DFT results

crystal, case, method, remark, 0/-1 CTL relative to the InP VBM [eV], depth of the (0/-1) level below the InP conduction band minimum [eV], thermodynamic charge-state transition energy (0/-1) measured from the valence band top of amorphous Al2O3 [eV], conduction band minimum of amorphous Al2O3 minus the (0/-1) charge transition level [eV]
H_i near the Al2O3/InP(001) interface with In termination, "9.1 Å into the InP from interface 1, the upper cation-terminated (001) face of InP against Al2O3, bonded to 1 P at charge +1, bonded to 1 In at charge -1", HSE06, one site in one model; a metastable level; its depth differs with its charge; this method missed its lab check, 0.99, 0.33, 2.79, 2.65